Rb2Ni3S4 (Fmmm); r2SCAN+rVV10; E_form -0.88 eV/atom
Ba3 Cl2 O5 Sc2 (I4/mmm, tetragonal); r2SCAN meta-GGA; volume 18.2 Å³/atom